Calculated properties

formula & case & theory & remark & result \\
\hline
the gas-phase dissociative electron attachment e⁻ + Zr(OiPr) → Zr + OiPr⁻ & - & CCSD(T)//ωB97X-D3(BJ) & not checked against measurements; an atom's spin-orbit lowering may be too small & reaction threshold energy from thermochemistry at 0 K 3.24 eV \\
amorphous In-Ga-Zn oxide (In:Ga:Zn = 2:1:2) & In atom (bonded to 6 O; 3.02 Å from the defect) at interstitial H (charge -1; as a hydroxyl; nearest metals Ga at 2.4 Å, Zn at 2.4 Å, Zn at 2.6 Å, Zn at 2.7 Å and Zn at 2.9 Å) & HSE06 on r2SCAN geometries & such values missed their lab check, which had only other elements; a learned potential made the glass; metals trap two of the electrons, and in HSE06 such forms are almost never as stable as charge +1; includes a lasting rearrangement of the glass; the sign means little, as η is near 1 & indium-115 quadrupolar coupling C_Q 106 MHz \\